DFT results

* CdTe in F-43m, in uniaxial strain normal to (111), lateral lattice held: r²SCAN initial uniaxial-strain modulus 67 GPa